Computed values

| crystal | system | method | remark | result |
|---|---|---|---|---|
| tetragonal (P42/nmc) ZrO2 with Ba on 3.12% of the cation sites and compensating vacancies on 1.56% of the O sites | clamped to the polar phase's (001) plane at +1% biaxial strain, in its own lowest orientation, one quasi-random Zr31BaO63 cell | r²SCAN+rVV10 | the tetragonal cell is distorted, and is tetragonal only on average | Bader charge of Ba (average) 1.54 e; Bader charge of Zr (average) 2.69 e; Bader charge of O (average) -1.35 e |
| polar orthorhombic (Pca21) HfO2 with Ba on 3.12% of the cation sites and compensating vacancies on 1.56% of the O sites | (001) film, in-plane biaxial strain -1%, a single quasi-random Hf31BaO63 configuration | r²SCAN+rVV10 | - | Bader charge of Ba (average) 1.52 e; Bader charge of Hf (average) 2.72 e; Bader charge of O (average) -1.36 e |